At the HISS level, a slab model of the (10-10) surface of CrGe (chromium germanide) (about 12 Å thick, with Ga for the outermost Ge) shows a calculated electronic band gap of 0.0 eV. At the evGW0@r²SCAN level, Cs<sub>2</sub>Cu<sub>2</sub>Cd<sub>2</sub>SeS<sub>3</sub> (Cm) shows a calculated electronic band gap of 3.3 eV. At the DFT-HSE06 level, a slab model of the (111) surface of intermetallic Sr<sub>2</sub>Rh (about 8 Å thick, with Ca for the outermost Sr) shows a calculated electronic band gap of 0.0 eV. At the DFT-HSE06 level, intermetallic Pt<sub>5</sub>Zn<sub>4</sub>Ga (101) (P4/mmm) (8.4 Å film) shows a calculated electronic band gap of 0.0 eV.